First-principles data

crystal  system  functional  remark  log10 k_f (k_f in s⁻¹, ZPE-corrected) at 125 °C  log10 k_f (k_f in s⁻¹, ZPE-corrected) at 400 °C
Si dangling bond (three O back bonds) near the SiO2/Si(001) interface (model 2)  2.6 Å into the amorphous SiO2 from interface 1, total charge 0, reaction: Si• + NH3 → Si-NH2 + H  HISS + transition-state theory with a kT/h prefactor  one path at one site in one model; the released atom ends up bonded, not free; an end point may not be fully relaxed; a higher saddle may be missing; more than one step, with one saddle converged; not checked against measurements  6.9  9.6